Simulation summary

Formula & Symmetry & System & Functional & Remark & Result \\
\hline
gas-phase proton-transfer reaction SiClI$_2$CH$_3$ + HI → SiClI$_3$ + CH$_4$ & - & - & transition-state theory with Eckart tunneling on PBE0-D3(BJ)//ωB97X-D3(BJ) & the same calculation in ωB97M-V missed its lab check on rates & log₁₀ of the second-order rate constant (cm³ molecule⁻¹ s⁻¹) in the infinite-pressure limit at 100 °C -41.3; log₁₀ of the second-order rate constant (cm³ molecule⁻¹ s⁻¹) in the infinite-pressure limit at 200 °C -35.6; log₁₀ of the second-order rate constant (cm³ molecule⁻¹ s⁻¹) in the infinite-pressure limit at 300 °C -31.9; log₁₀ of the second-order rate constant (cm³ molecule⁻¹ s⁻¹) in the infinite-pressure limit at 400 °C -29.2 \\
4H-SiC & - & interstitial fluorine next to substitutional vanadium on the silicon site, in its lowest form at each charge & HSE06 & not checked against measurements & ΔV$_{rel}$ (q = -2, E$_F$ = E$_V$) 14.6 Å^3; relaxation volume for q = -2, E$_F$ at the CBM 13.9 Å^3; dΔE_f/dε for (001) in-plane biaxial strain (positive in tension), q = -2, ε$_F$ = 0 at the VBM -312 meV/%; dE_f/dε for uniaxial stress ∥ [100] (ε > 0 in tension, q = -2, E$_F$ = E$_{VBM}$, min. over orientations) -129 meV/%; maximum strain derivative of the defect formation energy over orientations, uniaxial tension along [100], charge state -2, Fermi level at the VBM -112 meV/% \\
hexagonal Ru & P6$_3$/mmc & Si-O pair (Si on Ru's site and interstitial O), 96-site supercell, 2.94 Å apart, sharing 3 host neighbours, O beside 4 Ru & PBEsol on rescaled r²SCAN geometries & not checked against measurements & E$_b$ (positive if bound) -0.202 eV \\
alpha-quartz GeO$_2$ & P3$_1$21 & vacancy on the oxygen sublattice next to substitutional hafnium on the germanium site, charge +2 & r2SCAN & such values missed their lab check & initial-state shift in O 1s core-electron binding energy (ΔCEBE) from its perfect-crystal value, for a single atom 2.3 Å from the defect center 0.43 eV; initial-state shift in O 1s core-electron binding energy (ΔCEBE) from its perfect-crystal value, for a single atom 2.7 Å from the defect center 1.22 eV; initial-state shift in Ge 2p core-electron binding energy (ΔCEBE) from its perfect-crystal value, for a single atom 2.8 Å from the defect center 1.64 eV; initial-state shift in O 1s core-electron binding energy (ΔCEBE) from its perfect-crystal value, for a single atom 2.8 Å from the defect center 1.33 eV; initial-state O 1s ΔBE referenced to the defect-free host (1 atom, distance to defect center 3.0 Å, algebraic minimum over 2 nonequivalent sites at that distance) 0.18 eV; O 1s BE shift vs. defect-free bulk in the initial-state approximation (single atom 3.0 Å from the defect centre, higher-valued of 2 environments at this distance) 0.33 eV \\
AlP (space group F-43m) doped with 3.8×10²⁰ cm⁻³ Sn occupying 1.56% of the Al sublattice & - & periodic array of neutral dopants, at the undoped r2SCAN lattice, no spin-orbit coupling & HSE06 on r²SCAN geometries & this method missed its lab check & computed doping-induced band gap change between the host-like band edges -0.032 eV \\
trimethylsilylated amorphous SiO$_2$ (2.1 OSiMe3 and 2.1 OH per nm²) & - & one impact of a neutral 25 eV Ar atom, incident along the normal, aimed at a point 0.1 Å from the highest Si atom, on a line that passes 1.55 Å from H 1.8 Å above the top and 1.67 Å from H 1.9 Å above the top, slab at 0 K, depths below the host's highest atom, negative above it & r²SCAN molecular dynamics & the total energy wasn't well conserved; one trajectory, not a mean; a learned potential made the glass & kinetic energy (KE) of the bombarding particle after 49.1 fs 1.04 eV; kinetic energy (KE) of the bombarding particle after 72.6 fs 1.55 eV; kinetic energy (KE) of the bombarding particle after 94.1 fs 1.66 eV; kinetic energy (KE) of the bombarding particle after 115.6 fs 1.67 eV \\
grain boundary diffusion of Zr along the Σ5 (210)[001] symmetric tilt grain boundary in fcc Rh & - & - & PBEsol & the same calculation in r2SCAN missed its lab check & E$_m$ of the Zr–vacancy complex on Rh sites, ∥ [001] 2.28 eV; E$_m$ of the Zr–vacancy complex on Rh sites, ∥ [1-20] 2.64 eV; diffusion barrier of the Zr interstitial or interstitialcy along [001] 1.85 eV; diffusion barrier of the Zr interstitial or interstitialcy along [1-20] 2.32 eV \\
gas-phase dissociative electron attachment e⁻ + Se(NH2)(NEt2) → Se(NH2) + NEt2⁻ & - & - & r²SCAN-D4//ωB97X-D3(BJ) & not checked against measurements & thermochemical threshold at 0 K 1.09 eV \\
amorphous 4:2:3 indium-gallium-zinc oxide & - & In atom (bonded to 6 O; to 5 O without the defect; 3.93 Å from the defect) at an O vacancy with one H 2.7 Å away (charge -1; as H on metal; the missing O was bonded to 1 In, 1 Ga and 1 Zn; the metals nearest to the vacant site are Zn at 1.8 Å, In at 1.8 Å, In at 2.8 Å, In at 2.9 Å and Ga at 3.1 Å) & LAK on r²SCAN geometries & such values missed their lab check, which had only other elements; a learned potential made the glass; metals trap two of the electrons, and in HSE06 such forms are almost never as stable as charge +1 & C_Q(¹¹⁵In) -131 MHz \\
rutile TiO$_2$ & P4$_2$/mnm & vacancy on the titanium sublattice, net spin 2 μB at charge 0 and 1 μB at charge -1 & HSE06 & one charge is never the lowest (negative U); one vibration describes it poorly; depends on the cell's size; from an extrapolated curve; such barriers missed their lab check, and real ones can be far lower & classical electron trapping barrier from configuration-coordinate potential energy curves, defect charge 0 before capture 0.03 eV; Marcus activation energy for electron capture by the defect in charge state 0 0.02 eV \\
pristine GaP(110) surface & - & etch step (*F)(*PH)GaF2 → the surface without it + GaF3(g) (GaF3 leaving; once the site has reacted with 3 HF), 1.25 nm² cell & r²SCAN+rVV10 & not checked against measurements; it's only for a move to another site & energy of reaction to the adsorbed products, desorption energy not included 0.06 eV \\
ZrSSe (Se-Zr-S from the bottom) on HfSe$_2$ bilayer sliding from AbC AcB to AbC BaC stacking & - & sites lettered from the bottom, anions in capitals, strained to a common lattice & HSE06-D3(BJ) on r²SCAN+rVV10 geometries & not checked against measurements & change in the electrostatic potential offset (upper vacuum plateau minus lower) -114.9 mV; out-of-plane 2D switchable polarisation (magnitude of ΔP$_z$/2) 0.509 pC/m \\
amorphous oxide of Ga and Zn in the atomic ratio 1:1 & - & O atom (bonded to 2 Ga and 1 Zn at 1.83 to 1.99 Å), defect-free, quenched sample 6 & LAK on r²SCAN geometries & such values missed their lab check; a learned potential made the glass & ¹⁷O C_Q 5.62 MHz \\
cubic Y2O3 & Ia-3 & interstitial O, net spin 0 μB at charge 0 and 1 μB at charge -1, in a metastable form at charge 0 & HISS & a lower electronic state was found; one charge is never the lowest (negative U); one vibration describes it poorly; the host also self-traps holes; from an extrapolated curve; such barriers missed their lab check, and real ones can be far lower & Marcus barrier for valence-band hole capture by the -1 charge state 0.12 eV \\
Mo & Im-3m & ordered alloy with Y on 1 of 16 Mo sites, neutral Mo15Y cell of symmetry Pm-3m, in tension along [100], other stresses relaxed & r2SCAN & - & spacing of the Mo-Mo neighbours stretched most by the load at 0% strain in tension 3.250 angstrom; spacing of the Mo-Mo neighbours stretched most by the load at 1% strain in tension 3.287 angstrom; spacing of the Mo-Mo neighbours stretched most by the load at 2.5% strain in tension 3.343 angstrom; spacing of the Mo-Mo neighbours stretched most by the load at 5% strain in tension 3.441 angstrom; spacing of the Mo-Mo neighbours stretched most by the load at 7.5% strain in tension 3.545 angstrom; spacing of the Mo-Mo neighbours stretched most by the load at 10% strain in tension 3.655 angstrom \\
cubic W & Pm-3n & C trapped at a vacancy, the lowest of the inequivalent W sites, vacancies in equilibrium, under 1 bar each of CH4 and H2, if no compound forms & RPBE on rescaled r²SCAN geometries & not checked against measurements & common logarithm of the equilibrium C-to-host atom ratio in solid solution at 100 °C -56.6; common logarithm of the equilibrium C-to-host atom ratio in solid solution at 400 °C -28.6; common logarithm of the equilibrium C-to-host atom ratio in solid solution at 800 °C -15.4 \\